Calculated properties

[RPA@r2SCAN] CrCo intermetallic [P-6m2, No. 187]: energy of formation = 0.2 eV per atom
[SevenNet-l3i5 (machine-learned potential)] InHgSbSe [R3m, No. 160]: lowest optical phonon at the zone centre (negative if imaginary) = 24.72 cm⁻¹